{"formula": "AcNiIrO₆", "sg": "No. 149", "xc": "hybrid DFT (HSE06)", "maximum absolute local magnetic moment on Ir (atomic-sphere integration) [μB]": 1.16, "maximum absolute local magnetic moment on Ni (atomic-sphere integration) [μB]": 0.92, "maximum absolute local magnetic moment on O (atomic-sphere integration) [μB]": 0.29}
{"formula": "a-O₆₃.₆₄La₁₈.₁₈Si₁₈.₁₈", "case": "point defect Agᵢ", "xc": "hybrid DFT (HSE06)", "remark": "this method missed its lab check; a learned potential made the glass; only 2 of 6 sites gave a value", "standard deviation of the vertical +1 → 0 trap level above the valence band edge, taken over sites [eV]": 0.09}
{"formula": "SnSeTe (Te fraction 0.1)", "sg": "No. 62", "case": "random mixed crystal", "xc": "hybrid DFT (HSE06)", "gap from the valence-band maximum to the Γ-point conduction-band edge [eV]": 1.19}
{"formula": "Pd₈AuAs₂", "sg": "No. 12", "case": "197Au Mössbauer parameters", "xc": "DFT (r2SCAN)", "QS(Au) [mm/s]": 0.22, "main component Vzz of the EFG tensor at Au [×10²¹ V/m²]": 1.93, "quadrupole asymmetry parameter for gold": 0.77}